Simulation summary

We ran transition-state theory on rev-vdW-DF2//r²SCAN+rVV10 on the reaction GeCl4(g) → GeCl3* + Cl* (dissociative adsorption; GeCl3 goes to the Ge atom and Cl to the Si atom) at the two atoms of one dimer (bare Si and bare Ge) on otherwise H-passivated Si(001)-2×1 surface (2.36 nm² supercell) (remark: r2SCAN+rVV10 missed its lab check on barriers) and found that its log10 of the rate constant of crossing the barrier in s⁻¹ (from the adsorbed state, 800 °C) is 12.0 and its log10 of the rate constant of crossing the barrier in s⁻¹ (from the adsorbed state, 1000 °C) is 12.0.

We ran transition-state theory on r²SCAN+rVV10 on the etch step (*O)2Si(OH)2 + HF(g) + H2O(g) → (*O)SiF(OH)2 + *OH + H2O(g) (HF breaking the Si-O back bond, with H2O as the proton's relay) on hydroxylated (0001) surface of α-quartz SiO2 with 9.7 geminal silanol groups nm⁻² (1.44 nm² supercell) (remark: this method missed its lab check on barriers; the products lie above the transition state) and found that its log10 of the rate constant of crossing the barrier in s⁻¹ (from the adsorbed state, 25 °C) is -13.0, its log10 of the rate constant of crossing the barrier in s⁻¹ (from the adsorbed state, 250 °C) is -2.6 and its log10 of the rate constant of crossing the barrier in s⁻¹ (from the adsorbed state, 600 °C) is 2.9.

We ran transition-state theory on r²SCAN+rVV10 on the etch step *TiCl2 + *Cl → TiCl3(g) (the Ti is an adatom, and takes Cl from the terrace) on (0001) surface of titanium carrying 5.1 Cl per nm² on the terrace (1.19 nm² supercell) (remark: not checked against measurements; a higher saddle may lie on the way; r2SCAN+rVV10's magnetism here may be an artefact; the products lie above the transition state) and found that its log10 of the rate constant of crossing the barrier in s⁻¹ (25 °C) is 8.7, its log10 of the rate constant of crossing the barrier in s⁻¹ (250 °C) is 10.4 and its log10 of the rate constant of crossing the barrier in s⁻¹ (600 °C) is 11.4.

When the reaction N-Hf(NMe2)3* + NH3 + NH3 → N-Hf(NH2)(NMe2)2* + HNMe2 + NH3 (co-reactant's ligand exchange; following N-H* + Hf(NMe2)4 → N-Hf(NMe2)3* + HNMe2; the grafted Hf is bonded to one NH and one NH2 of the surface) on beta-Si3N4 (0001) surface, 6.0 NH2/nm² + 6.0 NH/nm² (1.50 nm² supercell) is calculated with transition-state theory on ωB97M-V//r²SCAN+rVV10 (remark: r2SCAN+rVV10 missed its lab check on barriers; the products lie above the transition state), the log10 of the rate constant of crossing the barrier in s⁻¹ (from the adsorbed state, 100 °C) is -3.1, the log10 of the rate constant of crossing the barrier in s⁻¹ (from the adsorbed state, 200 °C) is 0.0, the log10 of the rate constant of crossing the barrier in s⁻¹ (from the adsorbed state, 300 °C) is 2.0 and the log10 of the rate constant of crossing the barrier in s⁻¹ (from the adsorbed state, 400 °C) is 3.4.